Formula & Space group & Functional & Result \\
\hline
ZrHfSi & Ima2, #46 & DFT (r2SCAN) & Hf 5d orbital occupancy per atom 3.1; centroid of the occupied Hf 5d PDOS (E_F = 0) -1.58 eV; Zr 4d orbital occupancy per atom 3.1; centroid of the occupied Zr 4d PDOS (E_F = 0) -1.55 eV; Si 3p orbital occupancy per atom 3.0; centroid of the occupied Si 3p PDOS (E_F = 0) -3.08 eV \\
AgNiLaSi₂ & P4/nmm, #129 & DFT (r2SCAN) & Ag 4d orbital occupancy per atom 9.7; centroid of the occupied Ag 4d PDOS (E_F = 0) -5.24 eV; Si 3p orbital occupancy per atom 3.0; centroid of the occupied Si 3p PDOS (E_F = 0) -3.01 eV \\
C₁₄H₁₈Cl₂N₆O₆ & P1̄, #2 & r²SCAN+rVV10 & C 2p orbital occupancy per atom 2.4; carbon 2p band centre (filled states only, valence band top at zero) -5.80 eV; H 1s orbital occupancy per atom 0.6; hydrogen 1s band centre (filled states only, valence band top at zero) -6.15 eV; O 2p orbital occupancy per atom 4.4; oxygen 2p band centre (filled states only, valence band top at zero) -4.56 eV \\
Ir₂VNbGe₂ & Pm, #6 & DFT (r2SCAN) & Ge 4s orbital occupancy per atom 1.4; germanium 4s band centre (filled states only, valence band top at zero) -9.04 eV; Ge 4p orbital occupancy per atom 3.0; germanium 4p band centre (filled states only, valence band top at zero) -3.30 eV \\
GaCa₃O & Pm3̄m, #221 & DFT (r2SCAN) & Ga 4s orbital occupancy per atom 1.6; centroid of the occupied Ga 4s PDOS (E_F = 0) -5.61 eV; Ga 4p orbital occupancy per atom 3.6; centroid of the occupied Ga 4p PDOS (E_F = 0) -0.92 eV; O 2p orbital occupancy per atom 5.4; centroid of the occupied O 2p PDOS (E_F = 0) -4.71 eV \\
PtKF₆ & R3̄, #148 & DFT (r2SCAN) & K 3p orbital occupancy per atom 6.0; centroid of the occupied K 3p PDOS (E_F = 0) -10.31 eV; Pt 5d orbital occupancy per atom 7.0; centroid of the occupied Pt 5d PDOS (E_F = 0) -4.37 eV; F 2p orbital occupancy per atom 5.5; centroid of the occupied F 2p PDOS (E_F = 0) -3.20 eV \\
PdMnRb₂Br₆ & Fm3̄m, #225 & r²SCAN+U+rVV10 & Rb 4p orbital occupancy per atom 6.0; rubidium 4p band centre (filled states only, valence band top at zero) -9.78 eV; Mn 3d orbital occupancy per atom 5.2; manganese 3d band centre (filled states only, valence band top at zero) -3.52 eV; Pd 4d orbital occupancy per atom 8.8; palladium 4d band centre (filled states only, valence band top at zero) -2.17 eV \\
Ti₂P₂O₁₂S & Cc, #9 & DFT (r2SCAN) & Ti 3d orbital occupancy per atom 1.9; titanium 3d band centre (filled states only, valence band top at zero) -4.03 eV; P 3p orbital occupancy per atom 1.0; phosphorus 3p band centre (filled states only, valence band top at zero) -5.15 eV; S 3p orbital occupancy per atom 1.2; sulfur 3p band centre (filled states only, valence band top at zero) -6.71 eV \\
ZnPtLaCa & Amm2, #38 & DFT (r2SCAN) & La 5d orbital occupancy per atom 2.4; centroid of the occupied La 5d PDOS (E_F = 0) -2.22 eV; La 4f orbital occupancy per atom 0.2; centroid of the occupied La 4f PDOS (E_F = 0) -2.07 eV; Pt 5d orbital occupancy per atom 9.1; centroid of the occupied Pt 5d PDOS (E_F = 0) -3.37 eV \\
Pd₄Sr₃Si₄ & Immm, #71 & DFT (r2SCAN) & Pd 4d orbital occupancy per atom 9.4; centroid of the occupied Pd 4d PDOS (E_F = 0) -3.57 eV; Si 3p orbital occupancy per atom 3.2; centroid of the occupied Si 3p PDOS (E_F = 0) -2.78 eV \\
Ca2AgAu7 & P-4m2 & DFT (r2SCAN) & Ag 4d orbital occupancy per atom 9.9; centroid of the occupied Ag 4d PDOS (E_F = 0) -4.68 eV; Au 5d orbital occupancy per atom 9.8; centroid of the occupied Au 5d PDOS (E_F = 0) -4.53 eV \\
Nb₃Er₂Ge₄ & Pnma, #62 & DFT (r2SCAN) & Ge 4p orbital occupancy per atom 2.9; centroid of the occupied Ge 4p PDOS (E_F = 0) -3.00 eV \\